First-principles data

Compound  System  Functional  Remark  Isotropic hyperfine constant A_iso of ¹¹⁵In [MHz]  Principal ¹¹⁵In hyperfine coupling constant of least magnitude [MHz]  ¹¹⁵In HFCC (intermediate-magnitude principal component) [MHz]  ¹¹⁵In A-tensor principal value (largest by absolute value) [MHz]
a-InGaZnO4 at a low density of 5.53 g/cm³  In atom (neighbours O at 2.10, 2.13, 2.13, 2.14 and 2.18 Å; nearest metal Zn at 2.96 Å; 5.89 Å from the defect) at an O vacancy holding one H (charge 0; as H on metal; the missing O was bonded to 2 In and 1 Ga; nearest metals Ga at 1.7 Å, In at 2.6 Å, Ga at 2.9 Å, Zn at 3.2 Å and Ga at 3.5 Å)  DFT (r2SCAN)  not checked against measurements; a learned potential made the glass; it may ionize in a larger cell; this method's Ga and In couplings were 30 to 70% too small in two measured radicals; the isotropic part lacks core polarization; this form is never the stable one in HSE06  258  257  257  259